Computed values

[TM] orthorhombic WRhPt3Ni(110) surface (Cmcm), 8.1-Å-thick slab (remark: doubtful): WF = 4.97 eV
[HSE06] tetragonal CaMgP(100) surface (I4/mmm), 4.1-Å-thick slab: CBM depth below vacuum = 2.37 eV
[LDA] orthorhombic La2Rh5B4 (Fmmm): DOS near EF (about ±0.4 eV) = 0.360 states/eV per atom
[r2SCAN] rhombohedral KBiSeTe(11-20) surface (R3m), 10.9-Å-thick slab: CBM depth below vacuum = 3.18 eV
[PBEsol] tetragonal Tb2BiO2(101) surface (I4/mmm), 3.7-Å-thick slab: DOS near EF (about ±0.2 eV) = 2.513 states/eV per atom, spin polarization near the Fermi level = -86.22 %, maximum local spin moment = 5.741 Bohr magnetons
[MACE-MPA-0 (machine-learned potential)] Co5GaC2 (Immm) (remark: not the ground state): E_form = -0.02 eV per atom
[r2SCAN] SrPS4 (P-1): directionally averaged hole effective mass (harmonic mean) = 0.903 m_0
[HISS] monoclinic Na3ScF6(001) surface, 8.1-Å-thick slab: CBM depth below vacuum = 0.76 eV
[r2SCAN+D4] Lu4SO7 (Cm): maximum phonon frequency at Γ (simulation cell) = 845.9 cm-1, ΔH_mix relative to LuO2 (C2/m) and LuS2 (C2/m) = 211.4 meV per atom
[r2SCAN] monoclinic ordered Hf0.25Ti0.75TaCr (P2/m): E_form = 0.15 eV per atom
[LDA] monoclinic Sr2CaP4 (Cc), neutral native calcium interstitial (Ca_i), supercell size: 28 atoms: calculated max. energy gap near EF = 0.257 eV, calculated occupied-unoccupied gap = 0.257 eV
[r2SCAN] orthorhombic La2GeS5 (Pbam), neutral lithium at an interstitial site (Li_i), 32-site supercell, all Δμ = 0 relative to the elemental phases (remark: doubtful: a reported test of magnetic order or of stability may not show what is said of it): defect formation enthalpy ΔHf = -1.80 eV